First-principles data

Calculations on K2TlBiCl6 in Fm-3m with HSE06@PBE yield a calculated band gap of 2.35 eV.

Calculations on ScLiCu2F6 in Fm-3m (at 6 GPa) with r2SCAN meta-GGA yield a calculated band gap of 0.47 eV.

With DFT (PBEsol), we obtain for NiCo2Ti3Si3 in Amm2 (-1.5% uniaxial strain along [100]) a calculated band gap of 0.00 eV.

Calculations on Ti2SrBaO6 in P4/mmm (on the lattice of BaSrHf2O6) with DFT (PBEsol) yield a calculated band gap of 1.53 eV. When Ba0.5Sr0.5TiO3 (alloy, Pm-3m) is measured, the optical gap is 3.96 eV (film).

With HSE06 hybrid DFT, we obtain for rutile (TiO2) a calculated band gap of 3.32 eV. As measured, it has a band gap of 3.02 eV (rutile, direct).

Calculations on YN in P63/mmc (started as NiAs type) with DFT (PBEsol) yield a calculated band gap of 0.21 eV. When YN (Fm-3m) is measured, the band gap is 1.5 eV.

With GW (G₀W₀@PBE), we obtain for polar orthorhombic ZrO2 (+2% biaxial strain in the (100) plane) a calculated band gap of 5.16 eV. In experiments on ZrO2 (phase not stated), the band gap is 5.8 eV (gate oxide).

With HSE06@PBE, we obtain for Y2O3 in Pbcn a calculated band gap of 6.13 eV. Measurements on Y2O3 (Ia-3) find a band gap of 5.6 eV (approximate).

With LAK, we obtain for PTaC2 in P63mc a calculated band gap of 0.00 eV.

Calculations on ZnCd3Mg2Te6 in C222 (+1% uniaxial strain along [100]) with DFT (PBE) yield a calculated band gap of 1.15 eV.

Calculations on CSi5N8 in R-3m with DFT (PBE) yield a calculated band gap of 0.00 eV.

With SCAN, we obtain for GeSi3 in C2/m a calculated band gap of 0.56 eV.